DFT results

LDA predicts that F2 H4 K2 Mg1 Zn1 [I4/mmm] (remark: doubtful: it includes the strain energy of another functional's geometry) has an energy of mixing from MgK2ZnF6 and MgK2ZnH6 in the Fm-3m structure of -0.397 meV/atom.